Computed values

| Crystal | Space group | Functional | Result |
|---|---|---|---|
| BiSI | P3m1, #156 | r2SCAN+rVV10 | hole mass in the heaviest direction 1.59 mₑ; holes' distance to the next band at their edge 0.52 eV; electrons' least distance to the next band, among the states near their edge 0.68 eV; holes' least distance to the next band, among the states near their edge 0.35 eV; mean electron mass within the layers 1.25 mₑ |
| Tl2FeGaS4 | C2, #5 | r2SCAN+rVV10 | hole mass in the heaviest direction 2.38 mₑ; holes' distance to the next band at their edge 0.21 eV; electrons' least distance to the next band, among the states near their edge 0.01 eV; holes' least distance to the next band, among the states near their edge 0.13 eV |
| GeIBr | F-43m, #216 | r2SCAN+rVV10 | hole mass in the heaviest direction 2.127 mₑ; holes' distance to the next band at their edge 0.29 eV; limited density-of-states mass of the electrons 1.98 mₑ |